With PBEsol, we obtain for HfTiNb<sub>2</sub>O<sub>8</sub> (space group C222) a maximum atom-resolved spin moment of 0.435 μ_B.